Computed values

HSE06 gives Sc2NiAl (#123) a volume of 17.7 Å³ per atom.
PBEsol predicts that LaIn2BiTe4 (P2/m) has a volume of 33.9 Å³ per atom.
r2SCAN+D3(BJ) gives K2CdSiSe4 (#82) a volume of 29.1 Å³ per atom.
PBEsol predicts that Ca4SeTe3 (Cmmm) (-1.5% uniaxial strain along [010]) has a volume of 29.3 Å³ per atom.